The (101) surface of Zr2N2O (I4/mmm) (3.8 Å film) was studied in r2SCAN meta-GGA, where its surface energy equals 0.99 J m⁻². Within optB88-vdW, a two-dimensional (2D) nanosheet of monoclinic Hf4SnS10 (C2/m, no. 12) (number of layers: 2) is found to have an ionization potential of 6.52 eV.